Computed values

PBE0-D3(BJ)/SMD//B3LYP-D4 with no outer waters gives the aqueous conversion of [La(HO2)(H2O)7]²⁺ (distorted capped square antiprismatic, singlet, ligand bound by 1 O and 1 OH, protonated at coordinated O) to [La(HO2)(H2O)5]²⁺ (capped trigonal prismatic, singlet, ligand bound by 1 O and 1 OH, protonated at coordinated O) (balanced by liquid water; ligand, in any protonation state: peroxide) (remark: not checked against measurements) a standard Gibbs energy change at 25 °C of 0.3 kJ/mol. RPBE//rev-vdW-DF2 gives the Al(acac)(CH₃)₂/Ru(0001) adsorption complex (acac: acetylacetonate) (remark: the same calculation in rev-vdW-DF2 missed its lab check; a pose with a barely broken bond is lower; some starts fell apart, so it may be short-lived) an adsorption energy (negative if bound) of 0.41 eV and a formation energy (against Al(s), CH4(g), H2O(g) and H2(g)) of 6.20 eV.